Computed values

KVOBr3Cl (space group P1)
functional: rVV10
bulk modulus K: 18 GPa

ScPtCd (space group I4mm)
functional: GGA-PBEsol
bulk modulus K: 119 GPa

tetragonal Ti-Pd-In compound TiPd₆In (space group P4/mmm, no. 123)
functional: GGA-PBEsol
bulk modulus K: 187 GPa

hexagonal Mg-Sc-Zn-Al compound Mg₃Sc₃Zn₂Al (space group P6̄2m, no. 189)
functional: HSEsol
bulk modulus K: 65 GPa

hexagonal MoTaAlC (molybdenum tantalum aluminum carbide) (space group P6̄m2, no. 187)
functional: MACE-MPA-0 (machine-learned potential)
bulk modulus K: 185 GPa

orthorhombic Ta-Nb-W-Ag compound Ta₃NbW₂Ag₂ (space group Pmm2, no. 25)
functional: PET-OMat-S (machine-learned potential)
bulk modulus K: 180 GPa

Pt3Tl (space group Pm-3m)
functional: GGA-PBEsol
bulk modulus K: 216 GPa

triclinic In₂YCsI₄Br₂ (space group P1, no. 1)
functional: GGA-PBEsol
bulk modulus K: 11 GPa

Pd2Cu3 (space group C2/m)
functional: EAM (force field)
bulk modulus K: 139 GPa

La3YO4Br2I2 (space group I4mm)
functional: SevenNet-l3i5+D3(BJ) (machine-learned potential)
bulk modulus K: 31 GPa

tetragonal Ni-Au-In compound NiAu₂In (space group P4/mmm, no. 123)
functional: HSE
bulk modulus K: 129 GPa

rhombohedral Sr-Ca-Zn-Ga compound SrCa₂Zn₂Ga₂ (space group R3̄m, no. 166)
functional: PET-OMat-S (machine-learned potential)
bulk modulus K: 31 GPa

triclinic Ga₂MgO₃Se (space group P1, no. 1)
functional: SevenNet-l3i5 (machine-learned potential)
bulk modulus K: 70 GPa

orthorhombic Nb-Mo-Pt compound NbMo₂Pt (space group Ama2, no. 40)
functional: PET-MAD-S 1.6 (machine-learned potential)
bulk modulus K: 207 GPa

YBS3 (space group C2/m)
functional: PET-OMAD-S (machine-learned potential)
bulk modulus K: 77 GPa

Y2TiInN (space group P4/mmm)
functional: SevenNet-0 (machine-learned potential)
bulk modulus K: 101 GPa

tetragonal Be₂SeTe (space group I4̄2d, no. 122)
functional: MACE-MPA-0+D3(BJ) (machine-learned potential)
bulk modulus K: 79 GPa

rock-salt sodium fluoride (space group Fm3̄m, no. 225)
functional: GGA-PBEsol
bulk modulus K: 49 GPa
expt.: bulk modulus = 46.4 GPa (villiaumite, static compression)

tetragonal Ti-Ni compound Ti₅Ni₃ (space group P4/mmm, no. 123)
functional: MACE-MPA-0 (machine-learned potential)
bulk modulus K: 136 GPa

tetragonal Zn-Y-Sc compound ZnY₂Sc (space group P4/mmm, no. 123)
functional: HSE
bulk modulus K: 52 GPa

orthorhombic Ca₂LiNaAsP (space group Pmm2, no. 25), 1 + 1 superlattice
functional: GGA-PBEsol
bulk modulus K: 39 GPa

orthorhombic LaScGe₂ (lanthanum scandium germanide) (space group Amm2, no. 38)
functional: GGA-PBEsol
bulk modulus K: 79 GPa

orthorhombic Sc₂YN₃ (scandium yttrium nitride) (space group Pmmn, no. 59)
functional: PET-OMAD-S (machine-learned potential)
bulk modulus K: 184 GPa

La2Co2Al (space group Immm)
functional: HSE
bulk modulus K: 72 GPa